Formula; Space group; Case; Functional; Remark; Result
potassium tetraperoxoniobate (K3Nb(O2)4); I-42m, No. 121; -; DFT-HSE06; -; computed band gap 4.64 eV
double perovskite NbAlCa2O6; -; -; DFT-r2SCAN; -; volume 11.1 Å³ per atom
Pa3RhSr8F44; P1, No. 1; -; DFT-HSE06; -; computed least direct gap 1.15 eV
Zn15Be16SnTe32; I-4m2; -; HSEsol; -; computed band gap 1.44 eV
AlNb4C3; P63/mmc, No. 194; isolated O solute atom; DFT-r2SCAN; -; "heat of solution of O on C's site -3.46 eV; heat of solution of O on C's site at saturation 1.73 eV; change of volume by one atom of O on C's site 1.3 Å³"
BeHg3Te4; P-43m, No. 215; (331) face; r²SCAN+rVV10; -; surface energy 0.38 J/m²
Au2Mg; I4/mmm, No. 139; -; DFT-r2SCAN; -; volume 17.6 Å³ per atom
Co10GeB3; Fm-3m; dilute Mg solute; DFT-r2SCAN; -; "heat of solution of Mg 0.20 eV; heat of solution of Mg at saturation 0.63 eV; change of volume by one atom of Mg 3.9 Å³"
SrNb2O4; Pbcm; (010) surface; DFT-r2SCAN; -; ionization potential 2.43 eV
TlCdN3O6; R3, No. 146; -; r²SCAN+rVV10; -; "density 5.08 g/cm³; energy above competing phases 108 meV/atom; cohesive energy 3.71 eV/atom"
CaHfS3; Pnma; -; r²SCAN+rVV10; -; volume 21.6 Å³ per atom
MnHg7Rb16F32; P4/mmm, No. 123; -; r²SCAN0; -; volume 19.9 Å³ per atom
Te2SeO7; Pmn21, No. 31; Ge on the Se site; the study of a defect (r²SCAN+rVV10, against HSE06's band edges, with one trapped carrier's self-interaction removed); -; defect's formation energy in mid-gap, under the growth that favours it 0.57 eV
cubic gadolinium oxide; -; -; r²SCAN+U ΔSCF, scaled to measurement; -; estimated energy of Ce³⁺'s lowest 4f-5d absorption 2.41 eV
Ti8Al7SbN16; P-1, No. 2; (01-3) face; DFT-r2SCAN; -; work function 2.74 eV
cesium magnesium iodide (CsMgI3); P63/mmc, No. 194; -; r²SCAN+rVV10, harmonic; -; "lowest optical phonon at Γ (negative if imaginary) by r2SCAN 22 cm⁻¹; highest phonon at Γ without the LO shift by r2SCAN 276 cm⁻¹; lowest phonon among the waves that double the cell (negative if imaginary) by r2SCAN 6 cm⁻¹; most imaginary phonon (negative, or 0 if there is none) by r2SCAN 0 cm⁻¹; top of the phonon spectrum by r2SCAN 276 cm⁻¹; mean phonon frequency by r2SCAN 89 cm⁻¹"
CdMg4Te5; P3m1, No. 156; -; r²SCAN+rVV10; -; volume 33.7 Å³ per atom
V24SnSr11O72; Pm, No. 6; -; DFT-HSE06; -; computed band gap 2.81 eV
cesium heptafluorotungstate(VI) (CsWF7); Pa-3, No. 205; -; DFT-r2SCAN; -; net moment 0.00 μB per atom
Al5CuPtBa; Imm2, No. 44; -; DFT-r2SCAN; -; bulk modulus 78 GPa
LiNO3; R-3c; no spin; r²SCANh; -; volume 9.4 Å³ per atom
Ca2SbH; P4/nmm; -; DFT-r2SCAN; -; bulk modulus 45 GPa
IrFe8; I4/mmm, No. 139; (110) face; DFT-r2SCAN; -; adsorption energy of O by r2SCAN -1.255 eV
NiPr2BaO5; Immm, No. 71; -; r²SCAN+U+rVV10; 4f moments left out; "largest atomic moment 1.62 μB; magnetisation 0.00 T; lead of parallel spins over the best other order -52 meV per magnetic atom"